Calculations on the cubic NaCl(100)/orthorhombic Bi₂GeO₅(100) heterojunction with r2SCAN+rVV10 with HSE06 band edges yield a valence band lineup (NaCl measured from Bi₂GeO₅) of -0.244 eV and a conduction band lineup (NaCl measured from Bi₂GeO₅) of 2.91 eV.
Calculations on the tetragonal SrO₂(001)/cubic LiI(110) heterojunction with r2SCAN+rVV10 with HSE06 band edges yield a valence band lineup (SrO₂ measured from LiI) of -0.577 eV and a conduction band lineup (SrO₂ measured from LiI) of -0.837 eV.